First-principles data

We ran rev-vdW-DF2 on CH2CCH/CoSi2(110) with mixed Co/Si termination and found that its sum of net atomic Bader charges over the adsorbate is -1.58 e, its adsorption-induced work function change at a coverage of one adsorbate per 1.21 nm² is -0.33 eV and its top harmonic vibrational frequency of the adsorbed species is 3089 cm-1. We ran rev-vdW-DF2 on atomic H adsorbed on Co/Si-terminated CoSi(100) precovered with 12.8 Si per nm² (1.56 nm² cell) and found that its sum of net atomic Bader charges over the adsorbate is -0.62 e, its Δφ on adsorption is -0.04 eV and its top harmonic vibrational frequency of the adsorbed species is 2046 cm-1. When W(CO)6 adsorbed on bare Cu2O(111) (coverage 0.81 per nm², intact) is calculated with r²SCAN+rVV10 (remark: the surface is metastable, as it has a lower form; a bond of the surface opens), the adsorbate charge state from Bader charge analysis (net charge, electron gain negative) is 0.04 e and the E_vac(after adsorption) − E_vac(before adsorption) is -0.18 eV. We ran rev-vdW-DF2 on the CH2NC(CH3)NC adsorbate on Rh(111) and found that its sum of net atomic Bader charges over the adsorbate is -0.48 e, its adsorption-induced work function change at a coverage of one adsorbate per 1.01 nm² is -0.75 eV and its top harmonic vibrational frequency of the adsorbed species is 3066 cm-1. When OH adsorbed on Si-terminated Mo3Si(110) is calculated with rev-vdW-DF2, the sum of net atomic Bader charges over the adsorbate is -0.81 e, the adsorption-induced work function change at a coverage of one adsorbate per 1.35 nm² is 0.08 eV and the top harmonic vibrational frequency of the adsorbed species is 3675 cm-1. We ran rev-vdW-DF2 on SiFCH3/PtSi(011), Si-terminated, axes b < a < c and found that its sum of net atomic Bader charges over the adsorbate is 0.21 e, its adsorption-induced work function change at a coverage of one adsorbate per 1.58 nm² is -0.11 eV and its top harmonic vibrational frequency of the adsorbed species is 3034 cm-1. We ran r²SCAN+rVV10 on WCl6 precursor or reactant on a fluorinated monoclinic HfO2(-111) surface with 18.3 fluorine atoms per nm² (associative (non-dissociative) adsorption at 0.76 nm⁻²) (remark: the surface is metastable, as it has a lower form) and found that its adsorbate charge state from Bader charge analysis (net charge, electron gain negative) is 0.04 e and its E_vac(after adsorption) − E_vac(before adsorption) is -0.31 eV. When CH3C(O)CC(CH3)O adsorbed on Al-terminated RuAl(100) is calculated with rev-vdW-DF2, the sum of net atomic Bader charges over the adsorbate is -1.81 e, the adsorption-induced work function change at a coverage of one adsorbate per 1.07 nm² is -0.15 eV and the top harmonic vibrational frequency of the adsorbed species is 3068 cm-1. We ran r²SCAN+rVV10 on BuNH2 adsorbed on TiN(111), with a full layer of O in the places of the next N, and H on one O in three (associative (non-dissociative) adsorption at 1.08 nm⁻²) (remark: an idealized termination; at best metastable, as a reacted form is lower in r2SCAN+rVV10) and found that its adsorbate charge state from Bader charge analysis (net charge, electron gain negative) is 0.14 e and its ΔΦ is -0.84 eV. When SiH3 adsorbed on Si-terminated IrSi(011) (axes b < a < c) is calculated with rev-vdW-DF2 (remark: some starts fell apart, so it may be short-lived), the sum of net atomic Bader charges over the adsorbate is 0.49 e, the adsorption-induced work function change at a coverage of one adsorbate per 1.57 nm² is -0.12 eV and the top harmonic vibrational frequency of the adsorbed species is 2139 cm-1. When OH on Ir(111) with 13.6 preadsorbed F atoms per nm² (surface cell area 1.03 nm²) is calculated with rev-vdW-DF2, the sum of net atomic Bader charges over the adsorbate is -0.24 e, the Δφ on adsorption is -0.18 eV and the top harmonic vibrational frequency of the adsorbed species is 2927 cm-1. We ran rev-vdW-DF2 on the CH3CH2CHC adsorbate on Ru(10-15) and found that its sum of net atomic Bader charges over the adsorbate is -0.65 e, its adsorption-induced work function change at a coverage of one adsorbate per 1.35 nm² is -0.29 eV and its top harmonic vibrational frequency of the adsorbed species is 3012 cm-1. We ran rev-vdW-DF2 on Cu(CH3CH(CH2)NC(CH3)NCH(CH3)CH3) adsorbed on Al-terminated θ-CuAl2(001) and found that its sum of net atomic Bader charges over the adsorbate is -1.93 e, its adsorption-induced work function change at a coverage of one adsorbate per 1.83 nm² is -0.57 eV and its top harmonic vibrational frequency of the adsorbed species is 3090 cm-1. We ran r²SCAN+rVV10 on BI3 adsorbate on a hydroxylated α-Al2O3(0001) surface with a bridging OH coverage of 15.3 per nm² (associative (non-dissociative) adsorption at 0.73 nm⁻²) (remark: a bond of the surface opens) and found that its adsorbate charge state from Bader charge analysis (net charge, electron gain negative) is 0.11 e and its E_vac(after adsorption) − E_vac(before adsorption) is 1.79 eV. When O2 adsorbed on the hydroxylated (010) surface of β-Ga2O3 bearing 5.8 terminal OH/nm² and 5.8 bridging OH/nm² (associative (non-dissociative) adsorption at 0.73 nm⁻²) is calculated with r²SCAN+rVV10, the adsorbate charge state from Bader charge analysis (net charge, electron gain negative) is -0.01 e, the E_vac(after adsorption) − E_vac(before adsorption) is -0.04 eV and the unsigned net spin moment of the adsorbate by Hirshfeld population analysis is 1.97 μB. We ran r²SCAN+rVV10 on SiH2(NEt2)2 adsorbed on α-cristobalite SiO2(101) with 2.4 OSiMe3 and 2.4 OH per nm² (associative (non-dissociative) adsorption at 0.61 nm⁻²) (remark: one of several forms of this termination) and found that its adsorbate charge state from Bader charge analysis (net charge, electron gain negative) is 0.01 e and its E_vac(after adsorption) − E_vac(before adsorption) is 0.01 eV. When the cyclic adsorbate cyclo[CH2CH2CH2CH2CH2CH] on a Pt(111) slab is calculated with rev-vdW-DF2, the sum of net atomic Bader charges over the adsorbate is 0.15 e, the adsorption-induced work function change at a coverage of one adsorbate per 1.29 nm² is -0.82 eV and the top harmonic vibrational frequency of the adsorbed species is 2971 cm-1. When atomic H adsorbed on Al/Ni-terminated NiAl(110) precovered with 8.5 Cl per nm² (0.94 nm² cell) is calculated with rev-vdW-DF2, the sum of net atomic Bader charges over the adsorbate is -0.42 e, the Δφ on adsorption is 0.14 eV and the top harmonic vibrational frequency of the adsorbed species is 1396 cm-1. When the SiHF adsorbate on Mo(321) is calculated with rev-vdW-DF2, the sum of net atomic Bader charges over the adsorbate is -0.56 e, the adsorption-induced work function change at a coverage of one adsorbate per 1.11 nm² is 0.35 eV and the top harmonic vibrational frequency of the adsorbed species is 1481 cm-1. When Ta(CO) on the Si-terminated (10-12) surface of TaSi2 is calculated with rev-vdW-DF2 (remark: the surface itself rearranges), the sum of net atomic Bader charges over the adsorbate is -0.79 e, the adsorption-induced work function change at a coverage of one adsorbate per 1.53 nm² is -0.02 eV and the top harmonic vibrational frequency of the adsorbed species is 973 cm-1. We ran rev-vdW-DF2 on Sc(C2H4)I2/Al3Sc(111) with mixed Al/Sc termination and found that its sum of net atomic Bader charges over the adsorbate is -1.08 e, its adsorption-induced work function change at a coverage of one adsorbate per 1.16 nm² is -0.06 eV and its top harmonic vibrational frequency of the adsorbed species is 2931 cm-1. We ran r²SCAN+rVV10 on SiMe4 adsorbed on amorphous Si3N4 with 4.3 NH2 and 4.3 NH per nm² (associative (non-dissociative) adsorption at 0.86 nm⁻²) (remark: one small patch, and a learned potential made the glass; the surface is metastable, as it has a lower form) and found that its adsorbate charge state from Bader charge analysis (net charge, electron gain negative) is -0.02 e and its E_vac(after adsorption) − E_vac(before adsorption) is 0.13 eV. We ran r²SCAN+rVV10 on pyridine adsorbed on bare GaN(10-10) (coverage 1.01 per nm², intact) and found that its adsorbate charge state from Bader charge analysis (net charge, electron gain negative) is 0.09 e and its E_vac(after adsorption) − E_vac(before adsorption) is -1.64 eV. When Hf(NEt2)4 adsorbed on Si(100)-(2×1), with one OH and one H on each dimer, and every OH on the same side of the row (associative (non-dissociative) adsorption at 0.42 nm⁻²) is calculated with r²SCAN+rVV10 (remark: at best metastable, as a reacted form is lower in r2SCAN+rVV10), the adsorbate charge state from Bader charge analysis (net charge, electron gain negative) is 0.08 e and the E_vac(after adsorption) − E_vac(before adsorption) is -0.22 eV.